Computed values

Nb5W4Mo [P4/mmm] was studied in GGA-PBEsol, where its lowest optical phonon at the zone centre (negative if imaginary) equals 47.22 cm⁻¹. Pb5HgS6 [#12] (-0.8% isotropic strain within the (001) plane) was studied in r²SCAN, where its volume equals 25.6 Å³/atom. Within B3LYP, SrS3 [#41] (+2.4% (001) biaxial strain, out-of-plane dimension fixed) is found to have a calculated band gap of 2.63 eV. Within GGA-PBEsol, Ba2Bi2O7 [C2/m] (-1.2% biaxial strain in the (010) plane) is found to have a mean electron mass of 0.56 m_e. ZrW2NbC4 [#12] was studied in AM05, where its density of states within about 0.2 eV of the Fermi level equals 0.269 states/eV per atom. V3MnSe8 [#166] was studied in OFR2 (remark: not the ground state), where its density of states within about 0.4 eV of the Fermi level equals 0.484 states/eV per atom, its spin polarisation near the Fermi level equals 68.89 % and its largest spin moment on one atom equals 3.133 μB. Within LDA, Rn [P63/mmc] is found to have a mean electron mass of 0.24 m_e. Within GGA-PBEsol, PtO2 [Pa-3] is found to have a volume of 9.9 Å³/atom.